We ran TM on a neutral Pd vacancy in Hf3Pd4Bi2Sb2 in Fmm2 (33-atom cell, from the pure elements) (remark: doubtful: it includes the strain energy of another functional's geometry) and found that its formation energy is 1.93 eV.
When Sc4Zn3Si(10-10) surface in R-3m, rhombohedral (film thickness 4.0 Å) is calculated with PBEsol, the surface formation energy is 1.52 J m⁻².
We ran HISS+SOC on the (110) surface of TaN in I41md (17.4 Å film) and found that its calculated minimum direct energy gap is 0.927 eV.
We ran r²SCAN+rVV10 on MgMn2F6(10-11) surface in R-3, rhombohedral (film thickness 9.2 Å) and found that its E_vac − E_VBM is 5.97 eV.
We ran r²SCAN+D3(BJ) on Au substituting for Nb in 1T-NbS2 in P-3m1 (1 in 9) and found that its N(E) within ~0.4 eV of EF is 0.473 states/eV per atom.
When Ga7Al7O12F2 in P-1, triclinic (intermediate pair configuration) is calculated with HSE06, the N(E) within ~0.4 eV of EF is 0.083 states/eV per atom.
When MgGa2Se2Te2 in P1 is calculated with PBEsol, the formation enthalpy is -0.59 eV/atom.
We ran r²SCAN+rVV10 on an Al_In[0] center (site 2 of 4) in ordered In0.875Al0.125Sb in Amm2, orthorhombic (32-site supercell, all Δμ = 0 relative to the elemental phases) and found that its formation energy is -0.08 eV.
When Rb2PdF3Br(110) surface in Amm2, orthorhombic (film thickness 9.0 Å) is calculated with r²SCAN+rVV10 (remark: doubtful: the cells may differ in a second way, such as a distortion that only some of them made, so their differences needn't come from the stated change), the EA is 3.38 eV.
We ran HSE06 on a Ge_Al center in AgCd2AlS4 in I-42m, tetragonal (on 1 of 4 sublattice sites) and found that its calculated largest energy gap near the Fermi level is 1.738 eV and its calculated energy gap between occupied and unoccupied states is 0.000 eV.
We ran HSE06 on VMo2C2(11-20) surface in R-3m, rhombohedral (film thickness 10.3 Å) (remark: doubtful: it includes the strain energy of another functional's geometry) and found that its surface formation energy is 3.12 J m⁻².
When MnSn4Te5(110) surface in I4, tetragonal (film thickness 13.8 Å) is calculated with r2SCAN (remark: not the ground state), the average nearest-neighbor distance is 2.906 angstrom, the extent of the slab's atomic coordinates along the surface normal is 12.06 angstrom and the minimum interatomic distance is 2.777 angstrom.